DFT results

When Ti2B2C [P63/mmc] is calculated with PBEsol, the magnetic moment is 0.00 μB/atom. We ran r2SCAN on BaZn<sub>2</sub>O<sub>3</sub> [Cmc2<sub>1</sub>, orthorhombic] and found that its magnetic moment is 0.00 μB/atom. We ran r2SCAN+rVV10 on K<sub>3</sub>PtGe<sub>4</sub> [Pmmn, orthorhombic] and found that its magnetic moment is 0.00 μB/atom. When RbAu<sub>3</sub>Zn<sub>4</sub> [P4/mmm, tetragonal] is calculated with r2SCAN, the magnetic moment is 0.00 μB/atom.